First-principles data

orthorhombic CrMnCuO4(001) surface (space group Imma, no. 74), terminated by Mn2O4 over Cu, from the bulk band edges / HSE06 / E_vac − E_CBM: 5.62 eV
SrIn1.25Y0.75O4 (space group Pnma, no. 62), substitutionally disordered alloy / r2SCAN / enthalpy of mixing: 16.2 meV atom⁻¹ / regular solution parameter Ω: 0.242 eV per shared site / ρ_calc: 6.22 g/cm³ / unit-cell volume increase over the Vegard value: 0.2 %
C-type yttrium(III) oxide, Ca substitutional on Y (Ca_Y), 8a position with (x, y, z) = (0, 0, 0) / r2SCAN with HSE06 band edges (remark: further charges may be stable) / number of unpaired electrons in the 0 charge state: 1 / number of unpaired electrons in the -1 charge state: 0.00
cubic In3S4(311) surface (space group Fd-3m, no. 227), terminated by half a layer of In over 3 S / r2SCAN / E_surf: 0.17 J m-2